DFT results

## orthorhombic Ti₃MoSi₄ in Pmmm, #47, neutral C interstitial, 32-atom supercell
r2SCAN meta-GGA results
largest displacement of a host atom: 0.679 Å

## GaAlAsSb in R3m, neutral Sb interstitial, 32-atom cell
r2SCAN meta-GGA results
largest displacement of a host atom: 1.845 Å

## hexagonal Nb₄B₂SnP in P6̄m2, #187, neutral interstitial Sn, 32-atom supercell
r2SCAN meta-GGA results
largest displacement of a host atom: 0.948 Å

## trigonal HfTiBr₆ in P3̄1m, #162, neutral interstitial Hf, 24-atom supercell
r2SCAN+D3(BJ) results
largest displacement of a host atom: 0.222 Å

## Sc6NbO12 in R-3, neutral O interstitial, 38-atom cell
r2SCAN meta-GGA results
largest displacement of a host atom: 0.888 Å

## tetragonal USAs in P4/nmm, #129, neutral interstitial As, 24-atom supercell
DFT (PBEsol) results
largest displacement of a host atom: 2.025 Å

## monoclinic RhPd₃Ge₄ in Pm, #6, neutral vacancy on the Pd sublattice (site 3 of 3), 32-atom supercell
r2SCAN meta-GGA results
largest displacement of a host atom: 0.149 Å

## tetragonal Ba₅Ca in P4/mmm, #123, neutral He interstitial, 24-atom supercell
r2SCAN meta-GGA results
largest displacement of a host atom: 0.121 Å